LiNbO3-type ZnTiO3 in R3c
functional: HSE06
computed direct band gap: 4.506 eV
measured: ZnTiO3 (R-3): band gap = 3.1 eV

Li2TaNbO6 in R-3, rhombohedral, +1.2% (0001) biaxial strain
functional: PBEsol
εzz (z normal to the (0001) plane): -0.854 %

LaIr3GeSi in P6/mmm, hexagonal
functional: PBEsol
density of states within about 0.4 eV of the Fermi energy: 0.291 states/eV per atom
total-energy difference E − E(ordered P-6m2): -10.09 meV per atom

Zr4Ir7Co in C2/m
functional: PET-OMat-S (machine-learned potential)
average volume per atom: 16.6 Å3/atom